Calculated properties

Ru(0001)-(2×2) with 0.25 ML of O in hcp sites, surface Ru atom (bonded to 9 Ru, and to N of the adsorbate; 1.2 Å below the adsorbate-free surface's top heavy atom) beside intact adsorbed (3-aminopropyl)triethoxysilane, adsorbate coverage of 0.57 per nm² / r²SCAN+rVV10 / d_min(Ru–Ru): 2.60 Å / longest Ru–Ru bond: 2.72 Å / Ru(surface)-N(adsorbate) bond distance: 2.25 Å